Calculated properties

According to rev-vdW-DF2, one Ru atom on free-standing monolayer 1H-TaS2 with one S vacancy in the upper face (where it lands from above) has a Bader charge of Ru of -0.47 e, a Hirshfeld moment of Ru of 0.00 μB, a net spin moment of 0 μB and a shortest Ru-Ta distance of 2.47 Å.

At the scalar-relativistic LDA level, an isolated pair of neutral Sr and Bi atoms (lowest electronic state found, classical scattering by the repulsive part of the potential, by centre-of-mass energy) (remark: not checked against measurements) shows a momentum-transfer cross section (at 100 eV) of 5.89 Å², a momentum-transfer cross section (at 300 eV) of 3.68 Å², a momentum-transfer cross section (at 1000 eV) of 2.06 Å² and a momentum-transfer cross section (at 3000 eV) of 1.13 Å².

At the harmonic transition-state theory on optB88-vdW//rev-vdW-DF2 level, the reaction Ru(PhEt)(chd)* + O* → Ru(chd)* + cyclo[C(CH2CH3)CH(O)CHCHCHCH]* on Ru(10-15) (PhEt: ethylbenzene, chd: 1,3-cyclohexadiene) (remark: the same calculation in rev-vdW-DF2 missed its lab check on barriers; the saddle is only one stage's, and another may be higher; the barrier may be far too high, as the path may not begin at the reactant's lowest pose; the path may not begin at the reactant's pose; DFT didn't follow the whole path) shows a log10 of the backward rate constant in s⁻¹ (300 °C, per site at unit coverages) of -0.7.

According to RPBE, the bcc Mo(110) / 1 atomic plane of hcp Ti(0001) / bcc Mo(110) junction (bottom → top, 15:14:15 surface cells, ε_max = 0.9%, close-packed rows ∥) (remark: the same calculation in r2SCAN missed its lab check; an idealized interface; a layer is distorted or partly rebuilt) has a work of adhesion (between the Ti and the upper Mo) of 4.53 J/m².

According to DFT-HSE06, intermetallic LaPd₂In [P6₃/mmc] (r2SCAN-optimized geometry) has a mean Fermi velocity of 7.47 ×10⁵ m/s.

According to PBE0-D3(BJ)//ωB97X-D3(BJ), the Ru(CH₂CHCH₂)₂···SiH₂Cl₂ precursor complex on the gas-phase oxidative-addition pathway to RuH(CH₂CHCH₂)₂(SiHCl₂) (spin multiplicity 1) (remark: not checked against measurements) has an enthalpy at 298 K relative to the separated reactants of -106.7 kJ/mol.

At the r²SCAN-D4//ωB97X-D3(BJ) level, the gas-phase dissociation MoO2Cl2(OMe2) → MoOCl2(OMe2) + O (remark: not checked against measurements) shows a bond dissociation energy at 0 K of 6.03 eV.

According to r²SCAN+rVV10//rev-vdW-DF2, the bond scission of adsorbed SiH₂F₂ that gives SiH₂F* and F* on molybdenum (110) (remark: the same calculation in rev-vdW-DF2 missed its lab check; it probably has a faster way to split) has an activation barrier from the adsorbed reactant of 0.55 eV and an energy of the transition state relative to the gas-phase reactant of -1.88 eV.

According to B2GP-PLYP-D3(BJ)//ωB97X-D3(BJ), the dipolar dissociation (DD) channel e⁻ + SiH₂(OH)₂ → H⁻ + [SiH(OH)₂]⁺ + e⁻ (gas phase) (remark: not checked against measurements) has a thermochemical threshold energy at 0 K of 10.23 eV.

According to rev-vdW-DF2, atomic H overlayer on the Al-terminated (001) plane of theta-phase CuAl₂ (cell cross-section 1.46 nm^2) has a work function (0.7 per nm²) of 4.22 eV, a mean Bader charge per adsorbate (0.7 per nm²) of -0.71 e, a work function (2.7 per nm²) of 4.36 eV, a mean Bader charge per adsorbate (2.7 per nm²) of -0.76 e, a work function (5.5 per nm²) of 4.43 eV and a mean Bader charge per adsorbate (5.5 per nm²) of -0.79 e.

According to ωB97X-D3(BJ), the TS for gas-phase protolytic ligand exchange between Zn(C₂H₅)₂ and CH₃CH(CH₃)OH forming Zn(CH₃CH(CH₃)O)(C₂H₅) with release of C₂H₆ (singlet pathway) has a H-C distance (forming bond) of 1.45 Å and a H-C Mayer bond order (forming bond) of 0.44.

According to rev-vdW-DF2, Mo(HF)NF2 adsorbed on Mo/N-terminated β-Mo2N(001) has a net Bader charge on the adsorbate of -1.06 e, a work function change on adsorption (one adsorbate per 1.08 nm²) of 0.49 eV and a highest harmonic wavenumber of the adsorbate of 2528 cm-1.

At the PBE0-D3(BJ)//ωB97X-D3(BJ) level, the gas-phase dissociative electron attachment e⁻ + Al(EtCp)Me → AlMe + EtCp⁻ (remark: not checked against measurements) shows a thermochemical threshold energy at 0 K of 0.47 eV.

At the rev-vdW-DF2 level, Al(hfac) adsorbed on Rh(111) (hfac: hexafluoroacetylacetonate) (remark: this method missed its lab check) shows a formation energy (against Al(s), H2O(g), CH4(g), HF(g) and H2(g)) of 5.99 eV.

According to HSE06 on r²SCAN geometries, a Ga atom (bonded to 4 O at 1.85 to 1.87 Å) in am-Ga₂O₃ (pristine structure from quench run 4) (remark: such values missed their lab check; a learned potential made the glass) has a quadrupole coupling C_Q of ⁷¹Ga of -19.5 MHz.

At the harmonic transition-state theory on RPBE//rev-vdW-DF2 level, the reaction Co(CO)* → Co* + CO* on Co/Si-terminated CoSi(100) precovered with 9.4 SiCl per nm² (cell cross-section 1.17 nm^2) (remark: the layer rearranges into a higher form than its reference, and a lower one may exist; the barrier may be too high, as the path starts above the reactants' lowest state) shows a log10 of the forward rate constant in s⁻¹ (200 °C) of 1.2, a log10 of the forward rate constant in s⁻¹ (300 °C) of 3.6, a log10 of the forward rate constant in s⁻¹ (400 °C) of 5.3 and a log10 of the backward rate constant in s⁻¹ (300 °C, per site at unit coverages) of 6.7.

At the scalar-relativistic r²SCAN level, the isolated neutral P–Xe diatomic system (state: lowest found, energy reference: free atoms) (remark: not checked against measurements) shows an interaction energy (3.25 Å apart) of 0.154 eV, an interaction energy (3.5 Å apart) of 0.058 eV and an interaction energy (3.75 Å apart) of 0.015 eV.

According to HSE06 on r²SCAN geometries, an O atom (bonded to 3 In; 2.99 Å from the defect) at an O vacancy holding one H (charge -1; as H on metal; the missing O was bonded to 2 In and 1 Ga; nearest metals In at 1.7 Å, In at 1.8 Å, In at 2.1 Å, In at 3.0 Å and In at 3.6 Å) in amorphous multicomponent oxide with In, Ga and Zn cations in a mole ratio of 4:1:1 (remark: such values missed their lab check; a learned potential made the glass; it may ionize in a larger cell; metals trap two of the electrons, and in HSE06 such forms are almost never as stable as charge +1) has a quadrupole coupling C_Q of ¹⁷O of 5.91 MHz.

According to ωB97M(2)//PBE0-D3(BJ), the gas-phase reaction GaEt → GaH + C2H4 (remark: not checked against measurements) has a reaction enthalpy at 298 K of 116.5 kJ/mol.

At the PBE0-D3(BJ)//ωB97X-D3(BJ) level, the homogeneous gas reaction in which WOF₄ and Si₂H₆ swap ligands to yield WH(O)F₃ and SiH₃SiH₂F (remark: not checked against measurements) shows a reaction enthalpy at 298 K of 20.2 kJ/mol.

According to harmonic transition-state theory on RPBE//rev-vdW-DF2, the elementary step CH₂CC* → CHCC* + H* on the Si-terminated (011) surface of PtSi (axes b < a < c) (remark: the barrier may be too low, as DFT didn't follow the whole path) has a log10 of the forward rate constant in s⁻¹ (200 °C) of -5.0, a log10 of the forward rate constant in s⁻¹ (300 °C) of -1.9, a log10 of the forward rate constant in s⁻¹ (400 °C) of 0.3 and a log10 of the backward rate constant in s⁻¹ (300 °C, per site at unit coverages) of 3.5.

According to transition-state theory on optB88-vdW//r²SCAN+rVV10, the reaction O-H* + Hf(MeCp)2Me(OMe) → O-Hf(MeCp)2Me* + MeOH (Hf(MeCp)2Me(OMe) = methoxo(methyl)bis(methylcyclopentadienyl)hafnium) on a-Ta₂O₅ slab with 4.7 surface OH per nm² (in-plane cell area 1.27 nm², pressure of the gas 10 Pa) (remark: r2SCAN+rVV10 missed its lab check on sticking probabilities; one patch of a glass that a learned potential made; the adsorbed molecule has a nearly broken bond; the slab has a lower form; with estimated vibrations) has a log10 of the rate constant of the reaction from the adsorbed state in s⁻¹ (250 °C) of 6.5.

At the DFT-PBEsol level, Ti₂AlC MAX phase (r2SCAN-optimized geometry) shows a mean Fermi velocity of 4.91 ×10⁵ m/s.

According to DFT-r2SCAN, an In atom (bonded to 5 O; 3.54 Å from the defect) at an O vacancy holding two H (charge 0; as two H on metals; the missing O was bonded to 4 In; nearest metals In at 1.9 Å, In at 2.4 Å, In at 2.6 Å, In at 3.5 Å and In at 3.6 Å) in amorphous multicomponent oxide with In, Ga and Zn cations in a mole ratio of 2:1:1 (remark: not checked against measurements; a learned potential made the glass; includes a lasting rearrangement of the glass; with the core hole its sign may differ) has an initial-state In 1s binding-energy shift (relative to its element's mean in the defect-free film) of 0.45 eV and an initial-state In 1s binding-energy shift (relative to the same atom without the defect) of 0.18 eV.